Computed values

HSE06 run on H2O impurity (one molecule, intact or as two OH) in underdense amorphous InGaZnO4 (5.53 g/cm³), EF = E_CBM, with H2O(g) as reference (remark: a learned potential made the glass; not checked against measurements, and a related check on crystals missed; without dispersion) finished: standard deviation over sites beside voids of the formation energy (charge 0, as two hydroxyls) = 0.34 eV
r2SCAN run on (O2)_i in a-GaZnO (Ga:Zn = 5:1), EC − EF = 0 eV, reference: O2(g) (remark: a learned potential made the glass; not checked against measurements, and a related check on crystals missed; without dispersion) finished: standard deviation over sites beside voids of the formation energy (charge 0) = 0.26 eV, standard deviation over sites beside voids of the formation energy (charge -1) = 0.37 eV, standard deviation over sites beside voids of the formation energy (charge -2) = 0.30 eV